| Compound | Symmetry | Method | Remark | Energy of mixing ΔE_mix (reference states: MgAgBi and MgAgSb, both in space group P4/nmm) [meV/atom] |
|---|---|---|---|---|
| Ag2BiMg2Sb | Imma | OFR2 | doubtful: it includes the strain energy of another functional's geometry | 5.438 |